Crystal; Case; Theory; Remark; Result
intermediate of the gas-phase ligand exchange Mo(CH2CHCH2)Cp(CO)2 + Al(CH3)3 → Mo(CH2CHCH2)(CH3)(CO)2 + Al(CH3)2Cp; singlet, with both the reactant and the product bonds; ωB97X-D3(BJ); -; "Mo-C distance (bond that the reaction breaks) 2.55 Å; Mo-C Mayer bond order (bond that the reaction breaks) 0.61; Al-C distance (bond that the reaction breaks) 2.03 Å; Al-C Mayer bond order (bond that the reaction breaks) 0.76; Mo-C distance (bond that the reaction forms) 2.51 Å; Mo-C Mayer bond order (bond that the reaction forms) 0.38"
gaseous MoEtCl4⁻; triplet, anion of: tetrachloro(ethyl)molybdenum; ωB97X-D3(BJ); -; "Mo-C distance (center to ligand) 2.084 Å; shortest Mo-Cl distance (center to ligand) 2.279 Å; longest Mo-Cl distance (center to ligand) 2.395 Å; smallest C-Mo-Cl angle 87 degrees; largest C-Mo-Cl angle 119 degrees; smallest Cl-Mo-Cl angle 91 degrees"
gaseous Mo(nPr)F5; -; PBE0-D3(BJ); -; "Mo-C distance (centre to ligand) 2.135 Å; Mo-F distance (centre to ligand) 1.837 Å; intrinsic atomic orbital charge on the central Mo 2.16 e; Bader charge on the central Mo 2.91 e"
gaseous Mo(CF3)F5⁻; doublet, anion of: pentafluoro(trifluoromethyl)molybdenum; ωB97X-D3(BJ); -; "Mo-C distance 2.227 Å; shortest Mo-F distance (center to ligand) 1.837 Å; longest Mo-F distance (center to ligand) 1.915 Å; smallest C-Mo-F angle 78 degrees; largest C-Mo-F angle 166 degrees; smallest F-Mo-F angle 87 degrees"
transition state of the gas-phase reaction Mo(MeCp)(CO)2(NO) + Si(NH2)4 → Mo(NH2)(CO)2(NO) + Si(NH2)3(cyclo[C(CH3)CHCHCHCH]); "singlet path, step 2 of 2; second reactant: a molecular model of an amino group; surface modeled: silicon nitride"; ωB97X-D3(BJ); another of the model's groups binds in the highest saddle, which may lie too low; "Mo-C distance (bond that the reaction breaks) 2.44 Å; Mo-C Mayer bond order (bond that the reaction breaks) 0.80; Si-N distance (bond that the reaction breaks) 2.95 Å; Si-N Mayer bond order (bond that the reaction breaks) 0.09; Mo-N distance (bond that the reaction forms) 2.14 Å; Mo-N Mayer bond order (bond that the reaction forms) 0.72"
gaseous Mo(CO)6⁺; doublet, cation of: hexacarbonylmolybdenum; ωB97X-D3(BJ); -; "Mo-C distance (center to ligand) 2.117 Å; smallest C-Mo-C angle 86 degrees; largest C-Mo-C angle 180 degrees"
product complex of the gas-phase protolysis MoCp(CO)2(NO) + CH3OH → Mo(CH3O)(CO)2(NO) + CpH; multiplicity: singlet; ωB97X-D3(BJ); -; "Mo-C distance (bond that the reaction breaks) 2.49 Å; Mo-C Mayer bond order (bond that the reaction breaks) 0.74; H-O distance (bond that the reaction breaks) 4.93 Å; H-O Mayer bond order (bond that the reaction breaks) 0.00; Mo-O distance (bond that the reaction forms) 1.96 Å; Mo-O Mayer bond order (bond that the reaction forms) 0.71"